Crystal; Symmetry; System; Method; Remark; Result
InBiS2; C2/c; -; MACE-MPA-0 (machine-learned potential); -; "isotropic shear modulus μ (Hill approximation) 21.41 GPa; VRH-averaged elastic modulus E 57.48 GPa; Poisson's ratio (Voigt–Reuss–Hill average) 0.343; polycrystalline longitudinal elastic wave velocity v_l 3.796 km/s; polycrystalline transverse sound velocity 1.857 km/s; elastic Debye temperature θ_D 209.8 K"
CsKI2O6; Pm; +0.75% (001) biaxial strain; GGA-PBEsol; -; electron effective mass 0.54 m₀
LiGeBiTe3; P3m1; -; GGA-PBEsol; doubtful; electron effective mass 0.22 m₀
Cs2CeI6; P-3m1; -; HSE; -; "theoretical density 4.357 g/cm3; mean nearest-neighbor separation 3.246 Å; a-axis lattice constant 8.491 Å; unit-cell edge length c 7.125 Å; first-shell ⟨d⟩ at the I site 2.993 Å"
KGdSeS; P2/m; -; HSE; -; theoretical VBM–CBM gap 2.6 eV
nickel selenide; Cmcm; -; MACE-MPA-0 (machine-learned potential); -; "elastic tensor component C44 21.05 GPa; Poisson's ratio (Voigt–Reuss–Hill average) 0.408; polycrystalline longitudinal elastic wave velocity v_l 4.402 km/s; polycrystalline transverse sound velocity 1.734 km/s; elastic Debye temperature θ_D 234.2 K"
Zn4CdS3Se2; R3m; -; GGA-PBEsol; -; D(E) averaged from about 0.2 eV below to about 0.2 eV above E_F 0.215 states/eV per atom
KCaClBr2; Cmcm; -; HSE; -; theoretical VBM–CBM gap 6.0 eV